Calculated properties

## NaPSe₃ (010) (C2/m), 15.3 Å film
SevenNet-0 (machine-learned potential) results
surface formation energy: 0.08 J m⁻²

## cesium hexafluoroaurate(V) (R-3m), (11-20) facet, 4.0 Å film
HSE results
calculated E_gap: 4.73 eV

## Sc₂Pd₃Au₄ intermetallic (C2/m)
PET-OMAD-S (machine-learned potential) results
volume per atom: 16.4 A^3/atom

## TaW3S3Se5 (Pm), neutral S vacancy (site 1 of 3), 24-atom cell
r²SCAN+rVV10 results
electronic density of states near the Fermi level (within about 0.4 eV): 0.180 states/eV per atom

## ordered ReS₀.₅Se₁.₅ (P-1), ultrathin sheet, 3 layers
optB88-vdW results
valence band maximum below the vacuum level: 5.40 eV

## SrPtZn intermetallic, film with its surfaces parallel to the (10-10) planes, about 12 Å thick (on the ordered crystal's own axes), with Ba for the outermost Sr
GGA-PBEsol results
average nearest-neighbor distance: 2.784 angstrom
z_max − z_min of the atomic positions: 11.85 angstrom
shortest interatomic distance between a substituted site and the remainder of the film: 3.029 angstrom

## TiNiAl₅ intermetallic (Cm)
r²SCAN+rVV10 results
calculated E_gap: 0.00 eV

## HfZr3N4 (P-6m2), Pb substituting for Hf, 1 in 4
r²SCAN+SOC results
electronic density of states near the Fermi level (within about 0.4 eV): 0.264 states/eV per atom

## LaTe₂S (Cmcm)
r²SCAN+D3(BJ) results
volume per atom: 28.6 A^3/atom

## Sr₄Ca₃ intermetallic (I4/mmm), (110) facet, 9.7 Å film
r²SCAN+SOC results
electronic density of states near the Fermi level (within about 0.2 eV): 1.488 states/eV per atom

## ScPd intermetallic (Cmcm)
HSEsol results
calculated E_gap: 0.00 eV
experimental value: ScPd (CsCl type, Pm-3m): band gap = 0 eV (a metal, no gap)

## V₇Rh intermetallic (Im-3m), Fe_Rh, 1 in 4
r²SCAN results
electronic density of states near the Fermi level (within about 0.4 eV): 1.195 states/eV per atom

## IrPt2Al3 (I4/mmm), neutral Al vacancy (next to 4 Al, 4 Ir and 4 Pt), 24-atom cell
rev-vdW-DF2 results
remark: doubtful
electronic density of states near the Fermi level (within about 0.4 eV): 0.229 states/eV per atom

## magnesium germanium diphosphide (I-42d), Rh_Ge, 1 in 8
HSE12 results
calculated electronic gap between occupied and empty levels: 0.000 eV
total magnetization of the cell: 1 Bohr magnetons
highest spin moment of any atom: 0.401 Bohr magnetons

## Ba₄Mg₂RhCu intermetallic (P-6m2), neutral Rh_Mg (next to 3 Rh), 32-atom cell, from the pure elements
MS-PBEl results
remark: doubtful: it includes the strain energy of another functional's geometry
formation energy: 0.34 eV

## RbTlCdSe2 (C2/m), (010) surface, 8.8 Å film
GGA-PBEsol results
surface formation energy: 0.29 J m⁻²